Simulation summary

We ran r2SCAN+rVV10 on initially bare 4H-SiC(11-20), after adsorbing 0.9 HF per nm² (1.07 nm² cell) (remark: from a provisional projection) and found that its mean H-C ICOHP for added H bonded to 1 C is -7.95 eV and its mean H-C bond order (ICOBI) for added H bonded to 1 C is 0.90.